When a random alloy of Cu2Zn0.75Mn0.25SiS4 (Pmn21) is calculated with DFT-r2SCAN, the mixing enthalpy is 0.4 meV per atom, the interaction parameter Ω is 0.018 eV per shared site, the net magnetic spin moment μ_spin is 0.00 μ_B/atom, the mass per unit volume is 3.99 g/cc and the excess volume over the linear Vegard interpolation between end members is 0.0 %.